Computed values

When Ca3PbSe4 (space group Pm-3m) is calculated with r2SCAN+rVV10, the bulk modulus is 54 GPa.

We ran r2SCAN+rVV10 on monoclinic Pb5Te6 (space group C2/m) and found that its magnetic moment per atom is 0.00 μ_B/atom.